Simulation summary

With transition-state theory on optB88-vdW//r2SCAN+rVV10, we obtain for the reaction MoO2Cl2 → MoOCl2* + O* on (2×1) oxygen-covered W(110) surface (½ ML in threefold sites) (1.13 nm² cell, gas at 10 Pa) (remark: r2SCAN+rVV10 missed its lab check on sticking probabilities; a bond of the adsorbed molecule is much longer than in the gas; a higher saddle may lie on the way; a structure isn't fully relaxed; the path was followed in a higher electronic state; with estimated vibrations) a log k (base 10, k in s⁻¹) for the surface reaction from the adsorbed state at 250 °C of 11.5. With transition-state theory on ωB97M-V//r2SCAN+rVV10, we obtain for the reaction MoO2Cl2 → MoO2Cl* + Cl* on aminated (001) facet of monoclinic HfO<sub>2</sub> with bridge sites occupied by NH<sub>2</sub> at 3.8 groups/nm² and OH at 3.8 groups/nm² (1.06 nm² cell, gas at 10 Pa) (remark: r2SCAN+rVV10 missed its lab check on sticking probabilities; a lower path may exist; the slab has a lower form) a log k (base 10, k in s⁻¹) for the surface reaction from the adsorbed state at 250 °C of 5.1.